Simulation summary

formula & space group & method & remark & result & expt. \\
\hline
ZnTe (zinc telluride) & #181 & HLE17 & - & hole mass (harmonic mean over directions) 0.191 m_e & ZnTe (phase not stated): hole mass 0.6 m_e (weighted average) \\
HfSeI$_2$ & #160 & DFT-PBEsol & doubtful: it relaxed to a cell whose proportions differ from the given one's by over 8% & hole mass (harmonic mean over directions) 1.277 m_e; shear modulus (Hill average) 9.70 GPa; Young's modulus (Hill average) 25.16 GPa; elastic constant C11 49.94 GPa; elastic constant C12 34.16 GPa & - \\